DFT results

When lithium strontium orthosilicate (P3₁21) is calculated with revTPSS, the calculated VBM–CBM gap is 4.9 eV. We ran DFT (PBE) on a 2D slab of lead bromide (remark: doubtful) and found that its harmonic average of the effective mass of holes over crystal directions is 2.432 m_0. In the lab, PrB6 (Pm-3m) shows a = 4.121 Å (CaB6 type) and a density of 4.84 g/cm³ (cubic, theoretical density). We ran DFT (PBEsol) on praseodymium hexaboride (Pm3̄m) (remark: not the ground state) and found that its cell length a is 4.100 angstrom, its mass density is 4.956 g/cm3 and its mean NN distance is 1.830 angstrom. We ran r2SCAN meta-GGA on PbSi₄C₅ (R3m) (-3.6% equibiaxial strain in (0001), other strain components zero) (remark: doubtful: the gap is so narrow that the bands may be inverted) and found that its m_e* is 0.39 m_0. When MnFe₂Pt₄Ni₅ (Pmm2) is calculated with MACE-MPA-0 (machine-learned potential), the E_f is -0.2 eV per atom. We ran RPBE on Li2Sc2SiGe3O12 (P1) (remark: doubtful) and found that its harmonic average of the effective mass of holes over crystal directions is 2.757 m_0. When Ti₄WC₅ (R3̄m) is calculated with DFT (PBE), the mass density is 7.068 g/cm3, the mean NN distance is 2.163 angstrom, the cell length a is 3.065 angstrom, the c is 37.73 angstrom and the W-site bond length averaged over the 6 nearest neighbours is 2.174 angstrom. When 1T-PtSe2 (P-3m1) (at 1 GPa) is calculated with DFT-LDA, the softest optical mode frequency at q = 0 (negative if unstable) is 165.3 cm⁻¹. We ran PET-MAD-S 1.6 (machine-learned potential) on InGa₃P₂Sb₂ (R3m) and found that its incompressibility is 58 GPa. When Cs₂SiP₂ (Ibam) (-1% axial strain in the [010] direction) is calculated with HSE06@PBE, the calculated lowest direct bandgap is 2.344 eV. When Mg2Cd3SeTe4 (R3m) is calculated with vdW-DF-cx, the E_f is -0.5 eV per atom. We ran PET-OMat-S (machine-learned potential) on wurtzite GeC (P63mc) and found that its E_f is 0.4 eV per atom.